Calculated properties

- orthorhombic SnAuAgLi2S4 (I222, orthorhombic): B1WC calculated Eg^dir 1.972 eV
- trigonal YLa5O9 (P31m, trigonal): LDA calculated Eg^dir 3.871 eV
- tetragonal Cu2Se (P43212, tetragonal): PBEsol+U calculated Eg^dir 0.654 eV [measured: Cu2Se (fluorite, Fm-3m): band gap = 1.2 eV (300 K, direct, uncertain)]
- monoclinic NbSe2Cl2 (C2/m, monoclinic): PBE0 calculated Eg^dir 2.330 eV
- triclinic MgCaLi2Br4Cl2 (P1, triclinic), +2% uniaxial strain along [010]: M11 calculated Eg^dir 10.59 eV
- orthorhombic BiLi4RbCsSb (Pmm2, orthorhombic), at 8 GPa: HSE calculated Eg^dir 1.603 eV
- triclinic YPSe4 (P-1, triclinic), at 0.5 GPa: LDA calculated Eg^dir 0.824 eV
- rhombohedral Zn5S2Se2Te (R3m, rhombohedral), +1.5% biaxial strain in the (10-10) plane: GGA-PBEsol (remark: doubtful: the gap is so narrow that the bands may be crossed or inverted) calculated Eg^dir 0.064 eV
- Lu2TiO5 (C2/c): WC calculated Eg^dir 3.053 eV
- trigonal Nb2SrBa3O9 (P-3m1, trigonal), +3% uniaxial strain along [11-20], other dimensions held: mBEEF calculated Eg^dir 3.391 eV
- BaSr2CaTe4 (P2/m), +1% biaxial strain in the (100) plane: HISS calculated Eg^dir 2.631 eV
- trigonal Li6NBr3 (P-3m1, trigonal), on the lattice of Li6NCl3: HSE calculated Eg^dir 3.758 eV
- monoclinic Zn4CdSe4Te (Cm, monoclinic): r2SCAN+D3(BJ)-ATM calculated Eg^dir 1.369 eV
- monoclinic TiHfS2Se2 (C2/m, monoclinic): HSE calculated Eg^dir 0.622 eV
- BaGa2O4 (P6322): HSE calculated Eg^dir 4.798 eV
- rhombohedral Sn3NO4F3 (R3, rhombohedral), at 10 GPa: HISS calculated Eg^dir 2.371 eV
- trigonal Li6NCl3 (P-3m1, trigonal): DD-RSH-CAM calculated Eg^dir 4.436 eV
- orthorhombic MgSrSi (Pnma, orthorhombic): r2SCAN+D3(BJ) calculated Eg^dir 0.279 eV
- orthorhombic SrO3 (Aea2, orthorhombic): LDA (remark: doubtful: it relaxed to a cell whose proportions differ from the given one's by over 8%) calculated Eg^dir 2.228 eV
- cubic Al2MnV (F-43m, cubic): HSE calculated Eg^dir 0.669 eV
- LuMgNO (P4/mmm), +2% biaxial strain in the (110) plane: HSE calculated Eg^dir 2.090 eV
- ZnSe (R3m), +2% biaxial strain in the (0001) plane, other dimensions held: HSE calculated Eg^dir 2.149 eV, strain-induced change in total energy 8.288 meV/atom, average of the two in-plane principal stresses (tension taken as positive) 2.740 GPa [measured: unstrained ZnSe (F-43m): band gap = 2.58 eV (298 K)]
- AsNO (Cc): LDA calculated Eg^dir 3.199 eV
- K2SrI4 (C2/m): r²SCAN calculated Eg^dir 4.347 eV